DFT results

Compound  Symmetry  Method  Result
Cu2GeK2S4  P2/c  r²SCAN shifted to the HSE06 gap  long-wavelength refractive index 2.27; electronic part of the relative permittivity (εel) 5.14; 589 nm refractive index 2.41; double refraction at long wavelengths 0.167; refractive-index anisotropy at 589 nm 0.218; E_onset (direct absorption, α = 1/μm) 2.73 eV
O8P2Zn3  P21/c  r²SCAN shifted to the HSE06 gap  long-wavelength refractive index 1.70; electronic part of the relative permittivity (εel) 2.90; 589 nm refractive index 1.72; double refraction at long wavelengths 0.030; refractive-index anisotropy at 589 nm 0.031; νd 68
Cl6Cs2RbU  Pmmn  r²SCAN+U shifted to the HSE06 gap  long-wavelength refractive index 1.61; electronic part of the relative permittivity (εel) 2.58; 589 nm refractive index 1.64; double refraction at long wavelengths 0.005; refractive-index anisotropy at 589 nm 0.006; E_onset (direct absorption, α = 1/μm) 2.96 eV
CsGa2H8Na  R-3  r²SCAN shifted to the HSE06 gap  long-wavelength refractive index 1.62; electronic part of the relative permittivity (εel) 2.63; 589 nm refractive index 1.65; double refraction at long wavelengths 0.009; refractive-index anisotropy at 589 nm 0.009; νd 32
PdC10N2H10Cl2  P-1  r²SCAN+rVV10 shifted to the HSE06 gap  long-wavelength refractive index 1.84; electronic part of the relative permittivity (εel) 3.38; 589 nm refractive index 1.89; double refraction at long wavelengths 0.290; refractive-index anisotropy at 589 nm 0.315; νd 24
Ag2BaS2Se2Sn  C2  r²SCAN+rVV10 shifted to the HSE06 gap  long-wavelength refractive index 2.56; electronic part of the relative permittivity (εel) 6.56; 589 nm refractive index 2.82; double refraction at long wavelengths 0.180; refractive-index anisotropy at 589 nm 0.270; E_onset (direct absorption, α = 1/μm) 2.34 eV
Ag2O4Te  C2/c  r²SCAN shifted to the HSE06 gap  long-wavelength refractive index 2.20; electronic part of the relative permittivity (εel) 4.82; 589 nm refractive index 2.31; double refraction at long wavelengths 0.021; refractive-index anisotropy at 589 nm 0.072; E_onset (direct absorption, α = 1/μm) 1.58 eV
K3O8TaTi2  P-3m1  r²SCAN shifted to the HSE06 gap  long-wavelength refractive index 1.87; electronic part of the relative permittivity (εel) 3.50; 589 nm refractive index 1.91; double refraction at long wavelengths 0.115; refractive-index anisotropy at 589 nm 0.122; νd 29
GaH2O6P2Rb  P63mc  r²SCAN shifted to the HSE06 gap  long-wavelength refractive index 1.60; electronic part of the relative permittivity (εel) 2.57; 589 nm refractive index 1.62; double refraction at long wavelengths 0.024; refractive-index anisotropy at 589 nm 0.024; νd 72
PaS4Sc  C2/m  r²SCAN+rVV10 shifted to the HSE06 gap  long-wavelength refractive index 2.51; electronic part of the relative permittivity (εel) 6.31; 589 nm refractive index 2.72; double refraction at long wavelengths 0.386; refractive-index anisotropy at 589 nm 0.507; E_onset (direct absorption, α = 1/μm) 2.68 eV
H6LiRb2Rh  P-3m1  r²SCAN shifted to the HSE06 gap  long-wavelength refractive index 1.76; electronic part of the relative permittivity (εel) 3.11; 589 nm refractive index 1.81; double refraction at long wavelengths 0.050; refractive-index anisotropy at 589 nm 0.060; νd 25
N3WY  Cmcm  r²SCAN shifted to the HSE06 gap  long-wavelength refractive index 2.70; electronic part of the relative permittivity (εel) 7.30; 589 nm refractive index 2.89; double refraction at long wavelengths 0.213; refractive-index anisotropy at 589 nm 0.294; E_onset (direct absorption, α = 1/μm) 2.74 eV
Na2PuSe3  C2/m  r²SCAN+rVV10 shifted to the HSE06 gap  long-wavelength refractive index 2.61; electronic part of the relative permittivity (εel) 6.80; 589 nm refractive index 2.74; double refraction at long wavelengths 0.374; refractive-index anisotropy at 589 nm 0.104; E_onset (direct absorption, α = 1/μm) 1.48 eV
pyrochlore Gd2O7Pb2  -  r²SCAN shifted to the HSE06 gap  long-wavelength refractive index 2.19; electronic part of the relative permittivity (εel) 4.80; 589 nm refractive index 2.29; E_onset (direct absorption, α = 1/μm) 2.95 eV; computed excess of the optical onset over the energy gap 0.69 eV; E_onset (direct absorption, α = 10/μm) 3.52 eV
C16H8F4N2S2  P21/c  r²SCAN+rVV10 shifted to the HSE06 gap  long-wavelength refractive index 1.85; electronic part of the relative permittivity (εel) 3.42; 589 nm refractive index 1.91; double refraction at long wavelengths 0.123; refractive-index anisotropy at 589 nm 0.140; νd 17
N4Na2O12Pd  P21/c  r²SCAN shifted to the HSE06 gap  long-wavelength refractive index 1.67; electronic part of the relative permittivity (εel) 2.80; 589 nm refractive index 1.71; double refraction at long wavelengths 0.079; refractive-index anisotropy at 589 nm 0.085; νd 28
Ga3O3N  P-6  r²SCAN shifted to the HSE06 gap  long-wavelength refractive index 1.86; electronic part of the relative permittivity (εel) 3.46; 589 nm refractive index 1.91; double refraction at long wavelengths 0.023; refractive-index anisotropy at 589 nm 0.026; E_onset (direct absorption, α = 1/μm) 3.07 eV
pyrite-type NiSe2  Pa-3  r²SCAN shifted to the HSE06 gap  long-wavelength refractive index 3.67; electronic part of the relative permittivity (εel) 13.5; 589 nm refractive index 4.52; E_onset (direct absorption, α = 1/μm) 1.62 eV; computed excess of the optical onset over the energy gap 0.01 eV; E_onset (direct absorption, α = 10/μm) 1.71 eV
As5ISr8  I-4  r²SCAN+rVV10 shifted to the HSE06 gap  long-wavelength refractive index 2.76; electronic part of the relative permittivity (εel) 7.62; 589 nm refractive index 3.42; double refraction at long wavelengths 0.027; refractive-index anisotropy at 589 nm 0.081; E_onset (direct absorption, α = 1/μm) 2.17 eV
Br8Hg2K2Ni  P-1  r²SCAN+U+rVV10 shifted to the HSE06 gap  long-wavelength refractive index 1.98; electronic part of the relative permittivity (εel) 3.92; 589 nm refractive index 2.06; double refraction at long wavelengths 0.274; refractive-index anisotropy at 589 nm 0.332; E_onset (direct absorption, α = 1/μm) 2.97 eV
KHPO3F  P21  r²SCAN shifted to the HSE06 gap  long-wavelength refractive index 1.47; electronic part of the relative permittivity (εel) 2.15; 589 nm refractive index 1.48; double refraction at long wavelengths 0.033; refractive-index anisotropy at 589 nm 0.034; νd 90
KC6HO4Cl2·2H2O  P21/c  r²SCAN+rVV10 shifted to the HSE06 gap  long-wavelength refractive index 1.95; electronic part of the relative permittivity (εel) 3.78; 589 nm refractive index 2.39; double refraction at long wavelengths 0.209; refractive-index anisotropy at 589 nm 0.453; E_onset (direct absorption, α = 1/μm) 2.25 eV
CeLi3Te6Y2  C2/m  r²SCAN+rVV10 shifted to the HSE06 gap  long-wavelength refractive index 2.52; electronic part of the relative permittivity (εel) 6.33; 589 nm refractive index 2.68; double refraction at long wavelengths 0.083; refractive-index anisotropy at 589 nm 0.116; E_onset (direct absorption, α = 1/μm) 3.33 eV
C2PtRb2  P-3m1  r²SCAN shifted to the HSE06 gap  long-wavelength refractive index 2.49; electronic part of the relative permittivity (εel) 6.20; double refraction at long wavelengths 1.407; refractive-index anisotropy at 589 nm 2.986; E_onset (direct absorption, α = 1/μm) 1.79 eV; computed excess of the optical onset over the energy gap 0.00 eV
KMnCmWO6  P21  r²SCAN+U shifted to the HSE06 gap  long-wavelength refractive index 2.17; electronic part of the relative permittivity (εel) 4.70; 589 nm refractive index 2.25; double refraction at long wavelengths 0.064; refractive-index anisotropy at 589 nm 0.091; νd 18
Br6KLiOs  P-31c  r²SCAN+rVV10 shifted to the HSE06 gap  long-wavelength refractive index 2.09; electronic part of the relative permittivity (εel) 4.38; 589 nm refractive index 1.93; double refraction at long wavelengths 0.070; refractive-index anisotropy at 589 nm 0.060; E_onset (direct absorption, α = 1/μm) 1.45 eV
AtCaHO  C2/m  r²SCAN shifted to the HSE06 gap + spin-orbit coupling  long-wavelength refractive index 2.00; electronic part of the relative permittivity (εel) 4.01; 589 nm refractive index 2.09; double refraction at long wavelengths 0.045; refractive-index anisotropy at 589 nm 0.054; νd 15
AgCdO4V  Pnma  r²SCAN shifted to the HSE06 gap  long-wavelength refractive index 2.14; electronic part of the relative permittivity (εel) 4.58; 589 nm refractive index 2.22; double refraction at long wavelengths 0.111; refractive-index anisotropy at 589 nm 0.135; νd 20
FO2Ta  Imma  r²SCAN shifted to the HSE06 gap  long-wavelength refractive index 1.89; electronic part of the relative permittivity (εel) 3.59; 589 nm refractive index 1.95; double refraction at long wavelengths 0.267; refractive-index anisotropy at 589 nm 0.301; νd 23
K2O12RuTe3  R-3m  r²SCAN shifted to the HSE06 gap  long-wavelength refractive index 2.03; electronic part of the relative permittivity (εel) 4.13; 589 nm refractive index 2.16; double refraction at long wavelengths 0.174; refractive-index anisotropy at 589 nm 0.289; E_onset (direct absorption, α = 1/μm) 2.37 eV
C10H10O6  P-1  r²SCAN+rVV10 shifted to the HSE06 gap  long-wavelength refractive index 1.72; electronic part of the relative permittivity (εel) 2.96; 589 nm refractive index 1.75; double refraction at long wavelengths 0.345; refractive-index anisotropy at 589 nm 0.376; νd 28
Ag3ZnF7  Cm  r²SCAN shifted to the HSE06 gap  long-wavelength refractive index 2.13; electronic part of the relative permittivity (εel) 4.55; 589 nm refractive index 1.82; double refraction at long wavelengths 0.347; refractive-index anisotropy at 589 nm 2.410; E_onset (direct absorption, α = 1/μm) 1.64 eV